Calculated properties

| Compound | Symmetry | System | Method | Remark | Result |
|---|---|---|---|---|---|
| the reaction CHCHC* → CHC* + CH* on Si-terminated tetragonal WSi2(112) | - | - | r2SCAN+rVV10//rev-vdW-DF2 | not checked against measurements; the surface itself rearranges | reaction energy (each species adsorbed separately) -0.03 eV |
| Ti substituting for Si at the (011) twin boundary in MnP-type NiSi | - | one solute atom per 0.66 nm² | r2SCAN | not checked against measurements | Rice-Wang change in the work of separation per solute atom (negative if embrittling) (solute left where the cleavage finds it) -0.04 eV; change in the work of separation per area (solute left where the cleavage finds it) -0.01 J/m²; free-surface segregation energy from a substitutional site in bulk NiSi (negative if bound) (solute left where the cleavage finds it) 0.01 eV |
| non-crystalline In-Zn oxide of metal composition In:Zn = 5:1 | - | In atom (neighbours O at 2.03, 2.15, 2.16, 2.31 and 2.36 Å; H at 1.82 Å; nearest metal Zn at 2.98 Å; 1.82 Å from the defect) at interstitial H (charge -1; as H on metal; nearest metals In at 1.8 Å, In at 2.6 Å, In at 2.7 Å, In at 3.0 Å and In at 3.1 Å) | LAK on r2SCAN geometries | such values missed their lab check, which had only other elements; a learned potential made the glass; usually not the lowest form at this charge | quadrupole coupling C_Q of ¹¹⁵In 216 MHz; field-gradient asymmetry η 0.63 |
| gaseous CuMe2 | - | name: dimethylcopper | ωB97M-V//ωB97X-D3(BJ) | spin-contaminated | change in the cation's energy on relaxing from the neutral's geometry (the cation is rearranged) -2.35 eV |
| Si(100)-(2×1), with one F on each dimer atom | - | etch step (*Ge)2SiF2 + HF(g) → (*Ge)SiF3 + *GeH (HF breaking the Si-Ge back bond; once the site has reacted with 1 F2; Ge in place of three of the site's Si neighbours), 1.18 nm² cell | r2SCAN+rVV10 | this method missed its lab check on barriers | activation barrier (from the adsorbed state) 1.21 eV; transition-state energy (relative to the separated reactants) 0.85 eV; reverse barrier 1.98 eV; overall barrier (largest rise from any state to a later one) 1.21 eV |
| wurtzite GaN | P63mc | vacancy of Ga, charge -1, spin 1, about Cs symmetry, nucleus: Ga with 4 N at 1.86 to 1.97 Å, 3.87 Å from the atom with the most spin | r2SCAN on HSE06 geometries | - | quadrupole coupling eQVzz/h of ⁶⁹Ga -25.7 MHz; net spin on the atom (in its Voronoi cell) -0.002 electrons |
| amorphous In-Zn oxide (In:Zn = 2:1) | - | H atom (neighbours In at 1.87 Å (which has 5 O), In at 2.11 Å (5 O); nearest O at 2.40 and 2.50 Å) at an O vacancy holding one H (charge 0; as H on metal; the missing O was bonded to 4 In; nearest metals In at 2.0 Å, In at 2.2 Å, In at 2.2 Å, In at 2.7 Å and Zn at 3.6 Å) | LAK on r2SCAN geometries | not checked against measurements; a learned potential made the glass; it may ionize in a larger cell; this form is never the stable one in HSE06 | isotropic ¹H hyperfine coupling 25 MHz; principal ¹H hyperfine value (smallest in size) 24.0 MHz; principal ¹H hyperfine value (middle in size) 24.4 MHz; principal ¹H hyperfine value (largest in size) 26.6 MHz |
| 4H-silicon carbide | - | Al on the Si site (AlSi), 4H polytype, hexagonal (h) Si site, charge -1, no free-carrier scattering, 1e20 defects/cm³, averaged over directions | PBEsol (partly with r2SCAN force constants) + T-matrix and Boltzmann transport | the same calculation in r2SCAN missed its lab check on dopants that give free carriers | lattice thermal conductivity at 300 K (with only the defect's mass change) 425 W/(m K) |